compound, symmetry, case, theory, remark, result
orthorhombic Y4PdS2, Cmcm, "neutral interstitial C atom (C_{i}), 28-atom cell, from the pure elements", HSE, doubtful: it includes the strain energy of another functional's geometry, formation energy 0.2 eV
(101) tetragonal Ti5AuIn4 surface, P4/mmm, 11.7 Å film, HSE, doubtful: it includes the strain energy of another functional's geometry, surface formation energy 1.7 J/m²
monoclinic SrCa3Zn, Cm, "neutral Ca-site vacancy (VCa) (site 3 of 6), 30-atom cell", r²SCAN, -, N(E) within ~0.4 eV of EF 1.051 states/eV per atom
Na3LiWO5, P-1, "(001) surface, 14.1 Å film", r²SCAN, -, computed energy gap 3.9 eV
LaIrSn3, -, "film with its surfaces parallel to the (100) planes, about 10 Å thick (on the ordered crystal's own axes)", GGA-PBEsol, -, work function 4.1 eV
tetragonal NpSbSe, P4/nmm, "neutral Sb-site vacancy (VSb), 24-atom cell, from the pure elements", GGA-PBEsol, -, formation energy 0.4 eV
L12 TiPt3, -, "Mo atom occupying a Pt lattice site (MoPt), 1 in 24", HSE, doubtful, substitutional energy 1.2 eV
(001) orthorhombic K2TlCl3 surface, Immm, 6.7 Å film, r²SCAN, -, CBM depth below vacuum 1.1 eV
(110) tetragonal Nb3W4Mo surface, P4mm, 6.7 Å film, GGA-PBEsol, -, N(E) within ~0.2 eV of EF 1.042 states/eV per atom
MgCd4Se2Te3, R3m, "(11-20) surface, 6.7 Å film", BEEF-vdW, -, CBM depth below vacuum 4.2 eV
RuIr4Co3, P4/mmm, -, PET-OMat-S (machine-learned potential), -, elastic tensor component C44 204.0 GPa; Voigt-Reuss-Hill Poisson ratio ν_VRH 0.229; longitudinal acoustic velocity (polycrystalline average) 5.323 km s⁻¹; isotropic aggregate VS 3.157 km s⁻¹; θD from elastic constants 442.2 K
tetragonal Co4Ni3Ag, P-4m2, "Au atom occupying a Co lattice site (AuCo) (site 3 of 3), 1 in 16", GGA-PBEsol, -, N(E) within ~0.4 eV of EF 1.101 states/eV per atom; spin polarisation in the vicinity of the Fermi level -63.92 %; total spin magnetic moment of the cell 31.8 μ_B; maximum site-projected spin moment 1.753 μ_B
tetragonal Mn2Fe3Pd3Ni2, P4mm, -, SevenNet-0 (machine-learned potential), not the ground state; doubtful: it relaxed to a cell whose proportions differ from the given one's by over 8%, elastic tensor component C44 71.18 GPa; Voigt-Reuss-Hill Poisson ratio ν_VRH 0.319; longitudinal acoustic velocity (polycrystalline average) 4.708 km s⁻¹; isotropic aggregate VS 2.425 km s⁻¹; θD from elastic constants 347.2 K
trigonal Ti8Al2C3N3, P3m1, "O atom occupying a N lattice site (ON) (site 2 of 3), 11.1% O", HSE, -, N(E) within ~0.4 eV of EF 0.309 states/eV per atom
tetragonal ZrRu2Si2, I4/mmm, -, MS-PBEl, -, N(E) within ~0.4 eV of EF 0.394 states/eV per atom
Mo3S3Br, R-3, "neutral Mo vacancy, 28-atom cell, from the pure elements", r²SCAN+D3(BJ), -, formation energy 2.3 eV
orthorhombic RbCu2Br3, Cmcm, "neutral Br-site vacancy (VBr) (5-fold site), 24-atom cell", r²SCAN, -, mean outward NN displacement Δr around the defect -0.245 Å; maximum change in position of a host atom 0.741 Å
Cd5SSe2Te2, Cm, -, PET-MAD-S 1.6 (machine-learned potential), without LO-TO splitting, highest optical phonon frequency at Γ 254 cm^-1
SrInP, P4/nmm, "(100) surface, 10.7 Å film", PET-OMat-S (machine-learned potential), -, surface formation energy 0.6 J/m²
rhombohedral SrMo8C9, R3m, close pair, HSE12, doubtful: it includes the strain energy of another functional's geometry, E(pair) − E(isolated defects) -4.309 eV
monoclinic Ge3Si8C, Cm, -, GGA-PBEsol, -, N(E) within ~0.4 eV of EF 0.089 states/eV per atom
tetragonal Sr2MgIn2, P4/mbm, "Sn atom occupying an In lattice site (SnIn), 1 in 12", r²SCAN, -, N(E) within ~0.4 eV of EF 0.735 states/eV per atom
tetragonal Ni3AgAl4, P4/mmm, -, r²SCAN, -, cell volume per atom 13 A^3/atom
(11-20) hexagonal Mn2Co2SiGe surface, P-6m2, 7.9 Å film, GGA-PBEsol, -, work function 4.8 eV